| formula | symmetry | case | functional | remark | top zone-centre optical mode [cm-1] |
|---|---|---|---|---|---|
| Cd₂Zn₃Te₅ | I4̄m2, No. 119 | +1.2% shear deformation between [100] and [001] | DFT (PBEsol) | without LO-TO splitting | 190 |